{"formula": "GeS2", "sg": "P42/nmc, no. 137", "case": "substitutional indium impurity at the germanium site, sublattice concentration 1/18", "xc": "HSE06+D3(BJ)", "maximum site-projected spin moment [Bohr magnetons]": 0.068}
{"formula": "K2Pd3Te4 (001)", "sg": "Fmmm, no. 69", "case": "20.2 Å thick film", "xc": "optB88-vdW", "electron affinity (EA) [eV]": 3.47}
{"formula": "BaMgRu2O8", "sg": "I-4, no. 82", "xc": "DFT-PBEsol", "density of states within about 0.4 eV of the Fermi energy [states/eV per atom]": 0.509, "DOS spin polarization near E_F [%]": 5.78, "maximum site-projected spin moment [Bohr magnetons]": 0.919}
{"formula": "ordered AgTe1.5S0.5 (010)", "sg": "Cc, no. 9", "case": "18.1 Å thick film", "xc": "DFT-HSE06", "IP [eV]": 4.58}
{"formula": "NbCr2Se6", "sg": "C2/m, no. 12", "case": "neutral chromium-site vacancy, supercell size: 27 atoms", "xc": "PBEsol+DMFT", "maximum dynamically screened moment of a d shell in the paramagnetic state [Bohr magnetons]": 3.014, "largest instantaneous d-shell magnetic moment [Bohr magnetons]": 3.284}
{"formula": "MoFeNi14", "sg": "P4/mmm, no. 123", "case": "neutral nickel-site vacancy (site 5 of 5), 32-site supercell, all Δμ = 0 relative to the elemental phases", "xc": "MACE-MPA-0 (machine-learned potential)", "formation enthalpy [eV]": 1.69}
{"formula": "Sc7BiTe2Se2", "sg": "P1, no. 1", "case": "dopants close together", "xc": "DFT (LDA)", "remark": "doubtful: it includes the strain energy of another functional's geometry", "binding energy E_b of the defect pair (negative for attraction) [eV]": -0.700}
{"formula": "Sc3TaNb2C6", "sg": "C2/m", "case": "(010) surface, 14.3 Å film", "xc": "DFT-HSE06", "density of states within about 0.2 eV of the Fermi energy [states/eV per atom]": 0.174}
{"formula": "Cu2CdSnS2Se2", "sg": "Fmm2, no. 42", "case": "substitutional lead impurity at the tin site, sublattice concentration 1/4", "xc": "r²SCAN+rVV10", "substitution energy [eV]": 0.74}
{"formula": "δ-Pd2Al3", "case": "substitutional copper impurity at the palladium site, sublattice concentration 1/18", "xc": "PET-OMat-S (machine-learned potential)", "substitution energy [eV]": 1.38}
{"formula": "ordered Hf0.125Zr0.875N", "sg": "P-6m2, no. 187", "xc": "DFT-HSE06", "formation energy from the elements [eV per atom]": -1.81}
{"formula": "MgSnZn2O4", "sg": "Cm, no. 8", "xc": "DFT-r2SCAN", "formation energy from the elements [eV per atom]": -1.71}
{"formula": "MnCo3Al2", "sg": "P4/mmm, no. 123", "case": "substitutional mercury impurity at the aluminum site, sublattice concentration 1/8", "xc": "DFT-PBEsol", "substitution energy [eV]": 2.69}
{"formula": "IrNi3 (110)", "sg": "P4/mmm, no. 123", "case": "5.5 Å thick film", "xc": "PET-OMat-S (machine-learned potential)", "E_surf [J/m2]": 2.41}
{"formula": "Ag2In", "sg": "P-62m, no. 189", "case": "substitutional aluminum impurity at the indium site (site 1 of 2), sublattice concentration 1/9", "xc": "GAM", "remark": "doubtful: it includes the strain energy of another functional's geometry", "substitution energy [eV]": 0.21}
{"formula": "CoPt3Ni2Al6", "sg": "C2/m, no. 12", "xc": "DFT-PBEsol", "net magnetic moment of the simulation cell (spin only) [Bohr magnetons]": 1.76, "maximum site-projected spin moment [Bohr magnetons]": 0.767}
{"formula": "MgY3Ni8", "sg": "Cm, no. 8", "xc": "DFT-r2SCAN", "density of states within about 0.4 eV of the Fermi energy [states/eV per atom]": 0.759}
{"formula": "Ag6Sn5", "sg": "C2/c, no. 15", "case": "neutral tin-site vacancy (site 3 of 3), supercell size: 44 atoms", "xc": "r²SCAN+D3(BJ)-ATM", "density of states within about 0.4 eV of the Fermi energy [states/eV per atom]": 0.352}
{"formula": "MgCd2S2Te", "sg": "Cm, no. 8", "xc": "DFT-r2SCAN", "V/N [Å^3/atom]": 27.6}
{"formula": "W2Ir3RhAl2", "sg": "I4mm, no. 107", "xc": "DFT-r2SCAN", "incompressibility [GPa]": 291}
{"formula": "Pt4Cu3 (100)", "sg": "I4/mmm, no. 139", "case": "5.4 Å thick film", "xc": "DFT-r2SCAN", "average nearest-neighbor distance [angstrom]": 2.556, "slab thickness between the outermost nuclei [angstrom]": 7.049, "minimum nearest-neighbour distance [angstrom]": 2.456}
{"formula": "Co2AlSi", "case": "(110) film, about 8 Å thick (on the ordered crystal's own axes), with Zn for the outermost Al", "xc": "DFT-HSE06", "remark": "doubtful", "WF [eV]": 4.74}
{"formula": "Co2Pd3Mn4", "sg": "C2/m, no. 12", "xc": "PBEsol+DMFT", "maximum dynamically screened moment of a d shell in the paramagnetic state [Bohr magnetons]": 3.610, "largest instantaneous d-shell magnetic moment [Bohr magnetons]": 3.754}
{"formula": "RhIn5", "sg": "I4/mcm, no. 140", "case": "substitutional tin impurity at the indium site (10-fold site), sublattice concentration 1/20", "xc": "DFT-HSE06", "remark": "doubtful", "density of states within about 0.4 eV of the Fermi energy [states/eV per atom]": 0.344}
{"formula": "NiTeS", "case": "neutral nickel-site vacancy in a sheet, supercell size: 36 atoms", "xc": "DFT (LDA)", "remark": "doubtful", "WF [eV]": 4.55}
{"formula": "ordered In0.5Al0.5Se (11-20)", "sg": "R3m, no. 160", "case": "5.6 Å thick film", "xc": "DFT-r2SCAN", "E_surf [J/m2]": 0.28}
{"formula": "Tl5Te2Br", "sg": "I4/mcm, no. 140", "case": "neutral tellurium-on-bromine antisite defect, 32-site supercell, all Δμ = 0 relative to the elemental phases", "xc": "r²SCAN+rVV10+SOC", "remark": "doubtful: it includes the strain energy of another functional's geometry", "formation enthalpy [eV]": 1.65}
{"formula": "Sr2Pd2Ga", "sg": "C2/c, no. 15", "xc": "DFT-PBEsol", "calculated E_gap [eV]": 0.00}
{"formula": "TiAu2", "sg": "I4/mmm, no. 139", "case": "substitutional platinum impurity at the titanium site, sublattice concentration 1/9", "xc": "PBEsol+DMFT", "maximum dynamically screened moment of a d shell in the paramagnetic state [Bohr magnetons]": 0.454, "largest instantaneous d-shell magnetic moment [Bohr magnetons]": 1.683}
{"formula": "LiGaSi", "sg": "F-43m", "case": "(110) surface, 16.4 Å film", "xc": "HISS", "remark": "doubtful: it includes the strain energy of another functional's geometry", "E_surf [J/m2]": 1.03}
{"formula": "KNa2Sb (110)", "sg": "Fm-3m, no. 225", "case": "5.4 Å thick film", "measured": "KNa2Sb (Fm-3m): electron affinity = 1 eV", "xc": "DFT-r2SCAN", "electron affinity (EA) [eV]": 1.97}
{"formula": "Ba2BiI", "sg": "R-3m, no. 166", "case": "substitutional lanthanum impurity at the barium site, sublattice concentration 1/14", "xc": "DFT-r2SCAN", "remark": "doubtful", "substitution energy [eV]": 0.74}